1. MeOH adsorbed on β-Si3N4(0001) with 6.0 Si-H and 6.0 NH per nm², non-dissociative adsorption, θ = 0.67 nm⁻²: rev-vdW-DF2//r2SCAN+rVV10 (remark: not checked against measurements) adsorption energy (negative if bound) -0.47 eV